Calculations on Si-Br scission by OH⁻ (aq., Si(SiH3)3-Br cluster for post-halogen-etch Si) (etchant at 1 mol/L, no additional explicit waters, direct adduct-free path) with ωB97M-V/C-PCM//B3LYP-D4 (remark: this method missed its lab check; no saddle was found, so a constrained structure stands in for it; with so few waters the separated reactants lie too high, so the etchant seems too reactive) yield a free-energy barrier from the separated reactants for Si–O bond formation and Si–Br bond cleavage at 25 °C of 21.5 kJ mol⁻¹.
With ωB97M-V/SMD//B3LYP-D4, we obtain for the aqueous-phase H2SO5 oxidation of the Si(SiH3)(OH)2-SiH3 cluster model of Si at its Si-Si bond (extra explicit H2O: 3, etchant: 1 M and preassociated, oxidation: single-step) (remark: this method missed its lab check) a Gibbs energy of the transition state relative to the separated reactants (2 Si-O bonds form, Si-Si breaks, O-O breaks and 2 H transfers, 25 °C) of 93.6 kJ mol⁻¹.
Calculations on the aqueous cleavage of the Si-Cl bond of Si(SiH3)3-Cl (a cluster model of silicon after a halogen's etch) by OH⁻ (no further explicit waters, etchant at 1 mol/L, direct path with no adduct) with r²SCAN-D4/SMD//B3LYP-D4 (remark: this method missed its lab check; no saddle was found, so a constrained structure stands in for it; with so few waters the separated reactants lie too high, so the etchant seems too reactive) yield a free-energy barrier from the separated reactants for Si–O bond formation and Si–Cl bond cleavage at 25 °C of 17.6 kJ mol⁻¹.